Crystal & System & Functional & Remark & Result \\
\hline
SiClI adspecies on the Si termination of CoSi$_2$(111) & - & rev-vdW-DF2 & - & nearest surface Co distance from adsorbate Si 2.22 Å; minimum Si-Si bond length between adsorbate and surface 2.38 Å; d_Cl–Si of the adsorbed species 2.09 Å; d_Si–I of the adsorbed species 2.49 Å \\
SiFCH$_3$* on Co/Si-terminated CoSi(100) & - & rev-vdW-DF2 & - & nearest surface Co distance from adsorbate Si 2.11 Å; minimum Si-Si bond length between adsorbate and surface 2.83 Å; d_C–H of the adsorbed species 1.10 Å; d_C–Si of the adsorbed species 1.87 Å; d_Si–F of the adsorbed species 1.62 Å \\
SiH2(NMe2)2 adsorbed on bare Co(0001) & coverage 1.19 per nm², intact & rev-vdW-DF2 & at best metastable, as a reacted form is lower in r2SCAN+rVV10 & minimum Si-Co distance between adsorbate Si and surface Co 2.22 Å \\